Calculated properties

1. amorphous Si2N2O with 1.7 NH2, 3.4 OH and 3.4 NH per nm², I atom (bonded to Hf) of intact adsorbed HfI4, coverage 0.85 per nm²: r²SCAN+rVV10 (remark: one small patch, and a learned potential made the glass; the surface is metastable, as it has a lower form; a bond of the surface opens) I–Hf bond length 2.75 angstrom, vertical offset Δz from the highest non-H atom of the pre-adsorption surface 4.3 angstrom